Na6VWO8 (space group No. 3) by GGA-PBEsol -> E_f -2.0 eV/atom
In4BPAs4 (space group No. 107) by rSCAN (remark: doubtful: it includes the strain energy of another functional's geometry) -> E_f 0.2 eV/atom
Sn2CGe (space group No. 156) by GGA-PBE -> E_f 0.7 eV/atom
Cu4SnBi10 (space group No. 160) by DFT-LDA (remark: doubtful: the cell's symmetry or starting geometry may have kept it from a lower structure) -> E_f 0.5 eV/atom
TaVO5 (space group P2/m) by WC (remark: doubtful: it includes the strain energy of another functional's geometry) -> E_f -2.5 eV/atom
ordered Al0.25In0.5Ga0.25As0.5Sb0.5 (space group No. 25) by GGA-PBEsol -> E_f -0.2 eV/atom
Ge2BiSb3Se8 (space group No. 8) by DFT-LDA (remark: doubtful: it includes the strain energy of another functional's geometry) -> E_f -0.2 eV/atom
Cs4Cu3NiF12 (space group No. 229) by PBE+U -> E_f -2.3 eV/atom